DFT results

r2SCAN, under hydrostatic pressure predicts that π-tin selenide (P2_13) has a bulk modulus from hydrostatic compression of 19 GPa.
r2SCAN, under hydrostatic pressure predicts that tetragonal MgBeS2 (I-42d) has a bulk modulus from hydrostatic compression of 75 GPa.